Calculated properties

ZnPd2Cu (Fm-3m)
functional: WC
theoretical band gap: 0.00 eV